First-principles data

| Compound | Symmetry | Case | Theory | Defect formation energy [eV] |
|---|---|---|---|---|
| RuNi2AgAl4 | P4/mmm | neutral Ni-on-Ag antisite, 32-atom cell, from the pure elements | MACE-MPA-0 (machine-learned potential) | -1.32 |
| Sb2OTe2 | C2/m | neutral Sb-on-Te antisite (site 2 of 2), 30-atom cell, from the pure elements | PBE+D3(BJ) | 0.76 |